First-principles data

CuPt-ordered InGaAs<sub>2</sub> [R3m, no. 160]
functional: r2SCAN+rVV10
mean phonon frequency (In): 129 cm-1
mean phonon frequency (Ga): 165 cm-1
mean phonon frequency (As): 178 cm-1